Simulation summary

When Al$_2$AsPS$_4$Se$_4$ (P2) (1 + 1 superlattice) is calculated with PET-MAD-S 1.6+D3(BJ) (machine-learned potential), the Voigt–Reuss–Hill shear modulus is 10.05 GPa, the Young's modulus (Voigt–Reuss–Hill average) is 25.54 GPa and the highest Γ-point phonon frequency of the simulation cell is 561.6 cm⁻¹.
We ran MACE-MPA-0+D3(BJ) (machine-learned potential) on SnGeSi2O8 (Pm) (1 + 1 superlattice) and found that its volume is 9.4 Å^3/atom.